{"formula": "Pr₂Ir₃Ge₅", "sg": "Ibam", "xc": "r2SCAN", "praseodymium 5d occupation number per atom": 2.3, "mean energy of the filled praseodymium 5d states measured from the Fermi level [eV]": -2.85, "iridium 5d occupation number per atom": 8.1, "mean energy of the filled iridium 5d states measured from the Fermi level [eV]": -3.16, "germanium 4s occupation number per atom": 1.4, "mean energy of the filled germanium 4s states measured from the Fermi level [eV]": -9.21}
{"formula": "YCo₂Ge₂", "sg": "P4/nmm", "xc": "r2SCAN", "resistivity–mean free path product along the worst axis [×10⁻¹⁶ Ω m²]": 46.4}
{"formula": "Y₂ZrNiCu₂Al₃", "sg": "Amm2", "xc": "r2SCAN", "mean interband ε″ (800–2500 nm)": 30}
{"formula": "Ce₂FeO₂S₂", "sg": "C2/m", "xc": "r2SCAN", "average partial charge on cerium by Bader partitioning [e]": 1.99, "average partial charge on iron by Bader partitioning [e]": 1.26, "average partial charge on oxygen by Bader partitioning [e]": -1.32, "average partial charge on sulfur by Bader partitioning [e]": -1.30}
{"formula": "C₂₁H₁₅ClO₂S", "sg": "P1̄", "xc": "r2SCAN+rVV10", "energy above the convex hull [meV per atom]": 226, "cohesive energy [eV/atom]": 5.23, "crystal density [g cm⁻³]": 1.52}
{"formula": "half-Heusler MgCuSb", "xc": "r2SCAN", "mean Mg Bader volume [Å3]": 6.4, "mean Cu Bader volume [Å3]": 18.8, "mean Sb Bader volume [Å3]": 34.0}
{"formula": "Pd6GaGe", "sg": "I-42m", "xc": "r2SCAN", "average partial charge on palladium by Bader partitioning [e]": -0.21, "average partial charge on gallium by Bader partitioning [e]": 0.70, "average partial charge on germanium by Bader partitioning [e]": 0.58}
{"formula": "Fr3ZnH5", "sg": "I4/mcm", "xc": "r2SCAN+SOC", "magnitude of the valence-band spin splitting [meV]": 0.00, "valence-band linear Rashba/Dresselhaus spin-splitting coefficient [eV Å]": 0.00, "spin-splitting energy ΔE (CB) [meV]": 0.00, "spin-splitting coefficient α_CB [eV Å]": 0.00}
{"formula": "Ru(Se₂O₅)(SeO₄)", "sg": "Cc", "xc": "r2SCAN shifted to the HSE06 gap", "computed absorption onset relative to the band gap [eV]": 0.15, "photon energy hν at the 10 per micron onset of direct absorption [eV]": 3.10, "direct-transition absorption coefficient α(589 nm) [per μm]": 0.00, "theoretical maximum power conversion efficiency of a 0.5 μm thick solar cell from direct absorption [%]": 10.8}
{"formula": "Ti₂VAuN", "sg": "P4/mmm", "xc": "r2SCAN", "reflectivity for light of wavelength 450 nm [%]": 55, "reflectivity for light of wavelength 550 nm [%]": 57, "reflectivity for light of wavelength 633 nm [%]": 53, "reflectivity for light of wavelength 650 nm [%]": 53}
{"formula": "Ca₅Au₃", "sg": "P6₃/mcm", "xc": "r2SCAN", "N_3d(E_F) of Ca in states/(eV·Ca atom)": 0.48, "N_5d(E_F) of Au in states/(eV·Au atom)": 0.033}
{"formula": "ZrAu₂Zn₆", "sg": "C2/m", "xc": "r2SCAN", "zirconium 4d occupation number per atom": 3.7, "mean energy of the filled zirconium 4d states measured from the Fermi level [eV]": -2.43, "gold 5d occupation number per atom": 9.7, "mean energy of the filled gold 5d states measured from the Fermi level [eV]": -5.32, "zinc 3d occupation number per atom": 10, "mean energy of the filled zinc 3d states measured from the Fermi level [eV]": -7.88}
{"formula": "Ca₃Au₃In", "sg": "C2/m", "xc": "r2SCAN", "formation energy from the elements [eV/atom]": -0.76}
{"formula": "Rb₃HTe₂O₈", "sg": "C2/m", "xc": "r2SCAN", "conduction-band effective mass [m_0]": 0.63}
{"formula": "Li2AtBr", "sg": "P3m1", "xc": "r2SCAN+rVV10", "energy spacing of the two uppermost valence bands [eV]": 0.00}
{"formula": "Co₄Pt", "sg": "Imma", "xc": "r2SCAN", "ħω_p [eV]": 5.19, "rms band velocity at the Fermi level [×10⁵ m/s]": 4.51, "resistivity–mean free path product (ρλ) [×10⁻¹⁶ Ω m²]": 11.7, "lowest Drude plasma frequency [eV]": 4.91, "ħω_p (max) [eV]": 5.70, "product of resistivity and electron mean free path along the most favourable axis [×10⁻¹⁶ Ω m²]": 9.27}
{"formula": "CuNb₂Se₄", "sg": "P3m1", "xc": "r2SCAN+rVV10", "formation energy from the elements [eV/atom]": -0.85}
{"formula": "ErNiC₂", "sg": "Amm2", "xc": "r2SCAN", "N_5d(E_F) of Er in states/(eV·Er atom)": 0.37, "N_3d(E_F) of Ni in states/(eV·Ni atom)": 0.27, "N_2p(E_F) of C in states/(eV·C atom)": 0.13}
{"formula": "ZrFeIr₄Zn₂", "sg": "P4/mmm", "xc": "r2SCAN", "N_4d(E_F) of Zr in states/(eV·Zr atom)": 0.13, "N_3d(E_F) of Fe in states/(eV·Fe atom)": 0.12, "N_5d(E_F) of Ir in states/(eV·Ir atom)": 0.25, "N_3d(E_F) of Zn in states/(eV·Zn atom)": 0.007}
{"formula": "UReB₄", "sg": "Cmmm", "xc": "r2SCAN", "shortest B–B bond length [Å]": 1.74, "Re–B nearest-neighbor distance [Å]": 2.29, "U–B nearest-neighbor distance [Å]": 2.65}
{"formula": "La3ZnSi", "sg": "P-1", "xc": "r2SCAN", "shortest Zn–Zn bond length [Å]": 2.63, "La–Zn nearest-neighbor distance [Å]": 3.03, "La–Si nearest-neighbor distance [Å]": 3.07}
{"formula": "perovskite YTiO₃", "xc": "r2SCAN+U", "hole mass parallel to the c-axis [m_0]": 6.1, "hole effective mass along the b axis [m_0]": 7.2, "hole effective mass along the a axis [m_0]": 8.0}
{"formula": "Y2Rh3PtSi4", "sg": "P-4m2", "xc": "r2SCAN", "ε_2 at 3 eV excluding the intraband (Drude) term": 8.9, "ε_2 at 5 eV excluding the intraband (Drude) term": 7.4}
{"formula": "HoCo₂B₂", "sg": "I4/mmm", "xc": "r2SCAN", "holmium 5d occupation number per atom": 2.1, "mean energy of the filled holmium 5d states measured from the Fermi level [eV]": -3.40, "cobalt 3d occupation number per atom": 7.8, "mean energy of the filled cobalt 3d states measured from the Fermi level [eV]": -2.42, "boron 2p occupation number per atom": 2.6, "mean energy of the filled boron 2p states measured from the Fermi level [eV]": -3.58}
{"formula": "Cs₂SiOSe₂", "sg": "C2/m", "xc": "r2SCAN+rVV10", "volume per atom [A^3/atom]": 32.6}
{"formula": "Rb₂Au₂SnS₄", "sg": "P1̄", "xc": "r2SCAN+rVV10", "computed E_gap [eV]": 2.04}
{"formula": "Zn₂Ga₆Al₃", "sg": "R3̄m", "xc": "r2SCAN", "N_3d(E_F) of Zn in states/(eV·Zn atom)": 0.011, "N_4s(E_F) of Ga in states/(eV·Ga atom)": 0.11, "N_4p(E_F) of Ga in states/(eV·Ga atom)": 0.23, "N_3p(E_F) of Al in states/(eV·Al atom)": 0.21}
{"formula": "LaY₂AlN", "sg": "P4/mmm", "xc": "r2SCAN", "resistivity–mean free path product along the worst axis [×10⁻¹⁶ Ω m²]": 25.6}
{"formula": "MgIrSn₄", "sg": "I4/mcm", "xc": "r2SCAN", "Ir–Sn nearest-neighbor distance [Å]": 2.87, "Mg–Ir nearest-neighbor distance [Å]": 2.93}
{"formula": "BaEuAg₂S₂F₂", "sg": "P4mm", "xc": "r2SCAN", "ε_2 at 3 eV excluding the intraband (Drude) term": 1.2, "ε_2 at 5 eV excluding the intraband (Drude) term": 5.0}
{"formula": "CoB", "sg": "Pnma", "xc": "r2SCAN", "bulk modulus B [GPa]": 326}
{"formula": "Ti₄CuSi₄", "sg": "C2/m", "xc": "r2SCAN", "single-crystal elastic constant C46 [GPa]": -2.3}